Relaxed structures from a DFT study of Na on Cd's site at the Te core of the 30° Shockley partial in CdTe (F-43m)

They can include metastable forms and reference structures, such as a clean host or a free molecule. Learned potentials proposed many of the starting structures, and made any amorphous part.

The defect in the dipole's cell (Cd287NaTe288, charge +1), relaxed in r2SCAN:
576
Lattice="24.8616 -22.7179 1.0841 23.4425 22.7179 -1.3517 0 0 18.5481" pbc="T T T"
Cd 17.087 11.752 -0.574
Cd 33.169 11.85 -0.643
Te 17.124 14.613 -0.561
Te 27.87 7.08 -0.465
Cd 22.462 7.971 -0.471
Cd 30.526 8.049 -0.528
Te 22.461 10.819 -0.501
Te 30.509 10.876 -0.542
Cd 25.136 11.777 -0.49
Te 25.162 14.619 -0.456
Cd 19.817 15.541 -0.475
Cd 27.834 15.59 -0.486
Cd 27.935 4.249 -0.379
Te 19.883 18.393 -0.386
Te 27.88 18.427 -0.397
Cd 22.576 19.359 -0.361
Te 30.879 -0.505 -0.143
Cd 17.754 0.404 -0.086
Cd 25.562 0.467 -0.136
Cd 33.488 0.515 -0.136
Cd 23.091 -3.326 0.098
Cd 31.104 -3.342 0.096
Te 36.625 -4.202 0.192
Cd 20.478 -7.17 0.295
Cd 36.598 -7.085 0.304
Te 20.465 -4.351 0.257
Te 17.824 -8.154 0.464
Cd 15.136 -3.572 0.482
Te 15.118 -11.818 0.552
Cd 39.337 -3.389 0.606
Cd 12.414 -7.129 0.663
Te 9.731 -8.047 0.767
Te 12.418 -4.307 0.775
Cd 7.109 -3.311 0.9
Te 39.602 -0.512 0.921
Te 47.593 -0.514 0.86
Cd 44.945 0.454 0.925
Cd 12.516 0.424 1.002
Te 7.165 -0.472 1.056
Cd 4.531 0.508 1.111
Te 4.84 3.334 1.319
Cd 7.543 4.287 1.335
Cd 39.948 4.361 1.337
Te 13.034 3.21 1.398
Te 7.629 7.129 1.417
Te 39.923 7.162 1.43
Cd 10.339 8.013 1.51
Cd 37.24 0.751 1.571
Te 37.246 3.506 1.644
Cd 34.528 8.121 1.64
Cd 13.06 11.803 1.612
Cd 15.789 4.07 1.706
Te 15.728 6.956 1.678
Te 18.426 10.794 1.748
Te 34.529 10.933 1.665
Te 31.889 7.114 1.788
Cd 18.407 7.93 1.784
Te 26.494 10.852 1.826
Cd 21.107 11.745 1.816
Cd 29.162 11.818 1.782
Te 21.147 14.597 1.844
Te 29.179 14.651 1.822
Te 21.249 3.272 1.881
Te 29.298 3.295 1.948
Cd 23.915 4.22 1.934
Cd 31.924 4.293 1.864
Te 23.841 7.06 1.854
Cd 26.508 8.015 1.852
Cd 23.828 15.558 1.867
Cd 26.569 19.383 1.933
Te 23.89 18.403 1.954
Te 26.901 -0.495 2.194
Te 34.871 -0.499 2.195
Cd 21.552 0.449 2.165
Cd 29.54 0.473 2.168
Te 18.916 -0.518 2.311
Cd 24.384 -18.455 2.447
Te 24.424 -4.275 2.429
Te 32.497 -4.253 2.429
Cd 27.083 -3.327 2.386
Te 21.704 -19.436 2.529
Te 24.462 -15.622 2.541
Cd 27.142 -14.657 2.493
Te 27.17 -11.818 2.528
Cd 29.851 -10.875 2.519
Te 29.849 -8.029 2.488
Cd 24.477 -7.107 2.513
Cd 32.532 -7.111 2.527
Cd 35.187 -3.366 2.473
Cd 19.061 -3.344 2.506
Te 35.233 -11.843 2.588
Cd 21.838 -10.898 2.612
Te 21.816 -8.075 2.621
Te 37.944 -8.044 2.637
Cd 19.18 -14.667 2.659
Te 19.165 -11.854 2.738
Cd 16.465 -7.177 2.76
Cd 40.646 -7.162 2.839
Te 16.448 -4.372 2.817
Cd 13.771 -10.871 2.88
Te 40.704 -4.295 2.923
Te 13.769 -8.056 2.96
Cd 43.42 -3.379 3.019
Cd 8.405 -7.09 3.097
Cd 11.123 -3.275 3.117
Te 8.448 -4.264 3.189
Te 43.603 -0.531 3.238
Cd 40.993 0.505 3.246
Te 11.185 -0.463 3.321
Cd 8.563 0.505 3.332
Te 3.243 -0.491 3.426
Cd 0.594 0.468 3.469
Te 8.906 3.33 3.631
Te 41.18 3.308 3.641
Cd 11.667 4.144 3.728
Te 11.687 7.02 3.812
Cd 38.584 8.108 3.76
Te 35.896 7.212 3.949
Te 14.398 10.817 3.931
Cd 35.85 4.417 3.974
Cd 14.385 7.942 3.979
Cd 33.176 11.866 3.991
Te 14.934 -0.65 4.11
Te 17.191 3.219 4.079
Te 19.797 7.038 4.114
Cd 30.53 8.056 4.109
Te 22.47 10.83 4.137
Te 30.517 10.884 4.094
Cd 17.086 11.749 4.06
Cd 25.145 11.786 4.147
Te 17.123 14.612 4.074
Cd 27.847 15.598 4.148
Te 33.279 3.324 4.191
Cd 19.861 4.186 4.19
Te 27.875 7.084 4.172
Cd 22.474 7.983 4.169
Te 25.173 14.627 4.179
Cd 19.816 15.541 4.163
Te 27.905 18.434 4.235
Te 25.291 3.291 4.27
Cd 27.943 4.251 4.261
Te 19.884 18.393 4.253
Cd 22.579 19.356 4.284
Te 22.891 -0.496 4.505
Te 30.887 -0.502 4.503
Cd 25.534 0.466 4.491
Cd 33.495 0.521 4.506
Cd 17.454 0.397 4.608
Cd 28.374 -18.438 4.725
Te 28.44 -4.265 4.716
Cd 23.047 -3.323 4.729
Cd 31.112 -3.339 4.74
Te 25.691 -19.418 4.761
Te 28.47 -15.599 4.809
Cd 31.155 -14.646 4.819
Te 31.201 -11.8 4.841
Te 25.82 -8.046 4.837
Cd 28.493 -7.107 4.809
Te 20.393 -4.276 4.847
Te 36.625 -4.197 4.827
Cd 20.425 -18.454 4.864
Cd 23.15 -14.672 4.874
Te 23.163 -11.841 4.929
Cd 25.836 -10.882 4.855
Cd 33.894 -10.879 4.895
Te 33.911 -8.017 4.853
Cd 20.453 -7.098 4.923
Cd 36.597 -7.079 4.936
Te 20.47 -15.628 4.978
Cd 17.814 -10.897 5.054
Te 17.797 -8.081 5.087
Cd 15.09 -3.242 5.128
Te 15.123 -11.798 5.188
Cd 39.336 -3.387 5.241
Cd 12.427 -7.088 5.289
Te 9.747 -8.032 5.4
Te 12.434 -4.275 5.403
Cd 7.138 -3.299 5.52
Te 47.595 -0.518 5.525
Te 7.232 -0.46 5.649
Te 39.598 -0.509 5.556
Cd 44.947 0.448 5.574
Cd 12.858 0.363 5.704
Cd 4.589 0.502 5.735
Te 4.855 3.333 5.946
Cd 7.56 4.28 5.944
Cd 39.951 4.376 5.974
Te 7.637 7.125 6.044
Te 13.049 3.227 6.057
Te 39.925 7.179 6.068
Cd 10.347 8.015 6.112
Cd 37.242 0.764 6.208
Cd 13.06 11.813 6.227
Te 37.249 3.518 6.28
Te 15.736 7.001 6.314
Cd 34.529 8.132 6.276
Te 34.53 10.944 6.302
Cd 15.77 4.122 6.355
Te 31.892 7.119 6.425
Cd 18.419 7.953 6.424
Te 18.434 10.814 6.385
Cd 29.171 11.827 6.418
Te 21.255 3.289 6.534
Cd 31.925 4.297 6.501
Te 23.85 7.07 6.493
Cd 26.517 8.022 6.49
Te 26.503 10.859 6.463
Cd 21.117 11.758 6.454
Te 21.159 14.61 6.48
Te 29.191 14.661 6.457
Cd 23.841 15.568 6.503
Te 29.299 3.297 6.589
Cd 23.921 4.229 6.58
Te 23.914 18.411 6.592
Cd 26.598 19.392 6.567
Te 26.881 -0.492 6.823
Te 34.877 -0.494 6.835
Cd 21.516 0.461 6.793
Cd 29.523 0.473 6.801
Te 18.876 -0.486 6.888
Cd 27.057 -3.324 7.019
Cd 24.391 -18.461 7.092
Cd 27.15 -14.661 7.139
Te 29.859 -8.031 7.13
Cd 24.461 -7.096 7.149
Te 24.392 -4.265 7.059
Te 32.505 -4.252 7.07
Cd 35.194 -3.362 7.114
Cd 19.019 -3.305 7.147
Te 21.712 -19.443 7.17
Te 24.471 -15.628 7.184
Te 27.18 -11.822 7.169
Te 35.235 -11.84 7.212
Cd 21.824 -10.867 7.242
Cd 29.86 -10.877 7.164
Te 21.79 -8.042 7.244
Cd 32.54 -7.11 7.166
Cd 19.17 -14.615 7.299
Te 37.945 -8.036 7.266
Te 19.142 -11.797 7.384
Cd 16.444 -7.092 7.385
Te 16.385 -4.286 7.417
Cd 13.771 -10.852 7.513
Cd 40.647 -7.159 7.473
Te 13.767 -8.037 7.59
Te 40.703 -4.292 7.558
Cd 8.416 -7.075 7.724
Cd 43.418 -3.38 7.656
Cd 11.136 -3.256 7.73
Te 8.461 -4.249 7.823
Te 43.594 -0.531 7.878
Te 11.231 -0.435 7.898
Cd 8.599 0.519 7.936
Cd 40.986 0.508 7.881
Te 3.308 -0.484 8.069
Cd 0.649 0.463 8.111
Te 8.908 3.344 8.258
Te 41.18 3.311 8.275
Cd 11.652 4.203 8.334
Te 11.681 7.069 8.437
Cd 38.587 8.126 8.397
Cd 35.851 4.426 8.611
Te 35.899 7.222 8.585
Cd 14.372 8.008 8.589
Te 14.397 10.869 8.56
Cd 33.176 11.87 8.629
Te 17.182 3.243 8.709
Cd 30.531 8.059 8.747
Te 30.518 10.888 8.732
Cd 17.096 11.766 8.697
Te 17.129 14.627 8.711
Te 33.281 3.328 8.827
Cd 19.846 4.202 8.835
Te 19.802 7.055 8.752
Te 27.877 7.086 8.811
Cd 22.479 7.993 8.807
Te 22.478 10.84 8.773
Cd 25.153 11.795 8.782
Te 25.185 14.636 8.816
Cd 19.823 15.55 8.798
Cd 27.86 15.608 8.782
Te 14.96 -0.593 8.887
Te 25.289 3.293 8.915
Cd 27.94 4.253 8.901
Te 19.891 18.4 8.888
Te 27.929 18.445 8.874
Cd 22.586 19.359 8.914
Te 22.867 -0.487 9.13
Te 30.881 -0.501 9.133
Cd 25.513 0.465 9.124
Cd 33.489 0.524 9.139
Cd 17.521 0.414 9.25
Te 28.433 -4.262 9.342
Te 25.712 -19.421 9.4
Cd 28.397 -18.446 9.36
Te 28.485 -15.606 9.449
Cd 28.492 -7.103 9.441
Cd 23.011 -3.312 9.363
Cd 31.106 -3.338 9.373
Cd 20.425 -18.452 9.493
Cd 23.152 -14.665 9.504
Cd 31.175 -14.658 9.455
Te 23.163 -11.834 9.546
Te 31.212 -11.81 9.481
Cd 25.837 -10.879 9.487
Cd 33.903 -10.883 9.527
Te 25.82 -8.043 9.461
Te 33.917 -8.021 9.491
Te 20.353 -4.262 9.479
Te 36.628 -4.201 9.467
Te 20.473 -15.626 9.594
Cd 20.429 -7.083 9.556
Cd 36.604 -7.085 9.576
Cd 17.791 -10.806 9.699
Te 15.122 -11.777 9.823
Te 17.742 -7.981 9.751
Cd 15.068 -3.215 9.773
Cd 12.419 -7.093 9.918
Cd 39.338 -3.387 9.879
Te 9.74 -8.026 10.038
Te 12.429 -4.276 10.026
Te 47.598 -0.514 10.144
Cd 7.164 -3.285 10.156
Te 39.596 -0.509 10.192
Cd 12.791 0.494 10.234
Cd 44.95 0.454 10.202
Te 7.342 -0.447 10.308
Cd 4.676 0.491 10.383
Te 4.872 3.327 10.589
Cd 7.574 4.271 10.585
Cd 39.948 4.374 10.608
Te 13.018 3.314 10.677
Te 7.649 7.117 10.689
Te 39.923 7.175 10.699
Cd 37.237 0.76 10.838
Cd 10.352 8.029 10.753
Te 37.246 3.515 10.914
Cd 15.747 4.234 10.939
Te 15.721 7.09 10.925
Cd 34.532 8.138 10.912
Te 34.538 10.951 10.938
Cd 13.067 11.81 10.882
Te 18.44 10.83 11.023
Cd 31.925 4.298 11.138
Te 23.847 7.071 11.132
Te 31.895 7.121 11.062
Cd 18.425 7.969 11.062
Cd 26.513 8.024 11.126
Te 26.503 10.862 11.101
Cd 21.123 11.766 11.09
Cd 29.169 11.832 11.054
Te 21.161 14.616 11.116
Te 29.193 14.667 11.096
Cd 23.844 15.57 11.137
Te 21.242 3.287 11.171
Te 29.3 3.297 11.227
Cd 23.903 4.229 11.22
Te 23.912 18.413 11.225
Cd 26.594 19.388 11.197
Te 26.878 -0.493 11.449
Cd 21.472 0.446 11.422
Cd 29.52 0.472 11.434
Te 34.872 -0.497 11.468
Cd 27.054 -3.324 11.646
Te 18.844 -0.452 11.562
Cd 24.397 -18.459 11.722
Te 24.391 -4.266 11.673
Te 32.501 -4.255 11.703
Cd 35.191 -3.365 11.748
Te 21.715 -19.437 11.8
Te 24.472 -15.625 11.813
Cd 27.152 -14.661 11.769
Te 27.18 -11.821 11.802
Cd 29.86 -10.878 11.795
Te 29.856 -8.031 11.763
Cd 24.463 -7.096 11.773
Cd 32.539 -7.113 11.801
Cd 19.025 -3.232 11.784
Cd 19.173 -14.634 11.914
Te 35.239 -11.83 11.855
Cd 21.833 -10.876 11.867
Te 21.797 -8.053 11.851
Te 37.948 -8.036 11.911
Te 19.154 -11.817 11.968
Cd 40.65 -7.156 12.112
Cd 16.401 -6.954 12.073
Cd 13.781 -10.838 12.153
Te 13.763 -8.017 12.23
Te 40.706 -4.29 12.196
Te 16.322 -4.114 12.171
Cd 43.421 -3.377 12.292
Cd 8.419 -7.066 12.366
Cd 11.167 -3.295 12.366
Te 8.476 -4.234 12.473
Te 43.597 -0.528 12.508
Cd 40.987 0.507 12.515
Te 11.431 -0.456 12.572
Cd 8.743 0.495 12.614
Te 3.294 -0.486 12.667
Cd 0.637 0.469 12.73
Te 8.922 3.33 12.906
Te 41.18 3.309 12.909
Cd 11.64 4.24 12.98
Cd 38.582 8.108 13.031
Te 11.685 7.092 13.087
Cd 35.848 4.415 13.246
Te 35.894 7.211 13.22
Te 14.402 10.85 13.215
Te 17.083 3.311 13.261
Cd 14.394 7.98 13.265
Cd 17.094 11.765 13.338
Cd 33.165 11.848 13.264
Cd 19.762 4.175 13.44
Te 19.792 7.039 13.387
Te 27.87 7.079 13.446
Cd 22.465 7.985 13.443
Cd 30.525 8.048 13.382
Te 22.471 10.833 13.411
Te 30.506 10.876 13.368
Cd 25.146 11.789 13.42
Te 17.128 14.625 13.35
Cd 19.822 15.548 13.436
Cd 27.85 15.603 13.42
Te 25.285 3.285 13.546
Te 33.278 3.321 13.463
Cd 27.934 4.247 13.537
Te 25.177 14.631 13.454
Te 19.889 18.399 13.525
Te 27.91 18.441 13.511
Cd 22.583 19.36 13.548
Te 22.875 -0.497 13.752
Te 30.878 -0.505 13.766
Cd 25.516 0.456 13.755
Cd 33.486 0.518 13.774
Te 25.71 -19.417 14.034
Cd 28.397 -18.445 13.993
Te 28.429 -4.264 13.972
Cd 23.025 -3.32 13.984
Cd 31.103 -3.342 14.006
Na 17.307 0.426 13.978
Cd 20.426 -18.452 14.125
Te 28.483 -15.605 14.083
Cd 23.15 -14.668 14.136
Cd 31.171 -14.653 14.086
Te 31.209 -11.806 14.116
Cd 25.835 -10.879 14.119
Te 25.814 -8.043 14.092
Te 33.915 -8.02 14.13
Cd 28.488 -7.105 14.075
Te 20.378 -4.295 14.076
Te 36.626 -4.2 14.103
Te 20.47 -15.626 14.222
Te 23.161 -11.837 14.179
Cd 33.901 -10.882 14.171
Cd 20.454 -7.112 14.175
Cd 36.602 -7.084 14.215
Cd 17.807 -10.892 14.288
Te 17.783 -8.072 14.297
Te 15.118 -11.797 14.456
Cd 39.337 -3.388 14.515
Cd 12.401 -7.148 14.568
Te 9.717 -8.049 14.68
Te 12.371 -4.325 14.706
Cd 15.054 -3.472 14.676
Cd 7.14 -3.288 14.799
Te 39.598 -0.511 14.828
Te 47.597 -0.513 14.77
Cd 44.948 0.453 14.836
Te 7.293 -0.447 14.891
Cd 4.629 0.495 14.98
Cd 12.403 0.5 15.078
Te 4.861 3.327 15.226
Cd 7.562 4.276 15.22
Cd 39.948 4.366 15.244
Te 12.971 3.286 15.323
Te 7.641 7.12 15.321
Te 39.922 7.167 15.335
Cd 10.345 8.023 15.408
Cd 37.237 0.755 15.473
Cd 13.064 11.806 15.523
Te 14.921 -0.717 15.639
Te 37.245 3.509 15.551
Cd 15.75 4.129 15.569
Te 15.714 7.006 15.608
Cd 34.523 8.11 15.551
Te 34.516 10.921 15.575
Te 31.884 7.108 15.698
Cd 18.406 7.941 15.691
Te 18.428 10.805 15.661
Te 26.489 10.846 15.738
Cd 21.11 11.752 15.726
Cd 29.156 11.81 15.694
Te 29.166 14.644 15.736
Te 21.221 3.247 15.773
Cd 23.88 4.209 15.841
Cd 31.921 4.287 15.774
Te 23.835 7.053 15.765
Cd 26.502 8.007 15.763
Te 21.153 14.604 15.754
Cd 23.834 15.564 15.775
Cd 26.581 19.392 15.835
Te 29.296 3.29 15.861
Te 23.901 18.409 15.863
Te 26.879 -0.495 16.086
Te 34.871 -0.5 16.104
Cd 21.562 0.419 16.096
Cd 29.522 0.466 16.07
Te 18.996 -0.642 16.207
Te 24.396 -4.27 16.305
Te 32.499 -4.255 16.339
Cd 27.059 -3.326 16.282
Te 21.711 -19.437 16.435
Cd 24.392 -18.458 16.357
Te 24.467 -15.624 16.45
Cd 27.147 -14.659 16.402
Te 27.174 -11.82 16.437
Cd 29.856 -10.877 16.431
Te 29.852 -8.03 16.398
Cd 24.464 -7.101 16.411
Cd 32.536 -7.113 16.439
Cd 35.189 -3.367 16.385
Te 35.235 -11.834 16.499
Cd 21.828 -10.887 16.502
Te 21.798 -8.062 16.49
Te 37.946 -8.04 16.55
Cd 19.165 -3.4 16.492
Cd 19.174 -14.645 16.551
Te 19.148 -11.829 16.605
Cd 16.469 -7.323 16.686
Cd 13.76 -10.896 16.795
Cd 40.648 -7.159 16.751
Te 16.554 -4.52 16.781
Te 40.703 -4.292 16.833
Te 13.747 -8.081 16.873
Cd 43.419 -3.378 16.928
Cd 8.39 -7.105 17.012
Cd 11.085 -3.332 17.042
Te 8.411 -4.278 17.115
Te 43.598 -0.529 17.144
Cd 40.986 0.504 17.153
Te 3.286 -0.482 17.295
Te 11.02 -0.502 17.298
Cd 8.419 0.553 17.301
Cd 0.628 0.466 17.361
Te 41.178 3.306 17.547
Te 8.88 3.35 17.558
Cd 11.632 4.207 17.652
Te 11.671 7.062 17.739
Cd 38.58 8.089 17.672
Cd 35.848 4.405 17.885
Te 35.89 7.2 17.86
Cd 14.377 7.965 17.914
Te 14.396 10.833 17.854
Te 17.172 3.176 17.952
Te 19.784 7.021 18.021
Te 33.276 3.318 18.101
Cd 19.845 4.169 18.077
Te 25.284 3.288 18.172
Te 15.059 -0.733 18.437
Te 22.929 -0.505 18.432
Cd 28.384 -18.44 18.629
Te 28.43 -4.263 18.611
Te 25.7 -19.418 18.671
Te 28.475 -15.601 18.718
Cd 31.164 -14.655 18.724
Te 25.813 -8.044 18.732
Cd 28.487 -7.105 18.712
Cd 20.424 -18.455 18.763
Cd 23.147 -14.668 18.775
Te 23.154 -11.837 18.821
Te 31.203 -11.806 18.752
Cd 25.83 -10.881 18.757
Cd 33.896 -10.884 18.812
Te 33.911 -8.022 18.768
Te 20.467 -15.629 18.864
Cd 17.823 -10.964 18.967
